formula, symmetry, method, result
YNiIO6, P312, r²SCAN shifted to the HSE06 gap, photon energy at which the direct absorption coefficient reaches 1 μm⁻¹ 4.35 eV; calculated offset of the absorption onset above the band gap 0.45 eV; photon energy at which the direct absorption coefficient reaches 10 μm⁻¹ 4.53 eV; optical absorption coefficient for vertical transitions at a wavelength of 589 nm 0.00 per μm; ideal solar cell efficiency for a 0.5 μm thick absorber with direct absorption only 0.0 %
Ni2PtGa, P4/mmm, r²SCAN, nearest-neighbour Ni–Ni distance 2.59 Å; nearest-neighbour bond length d(Pt–Ga) 2.59 Å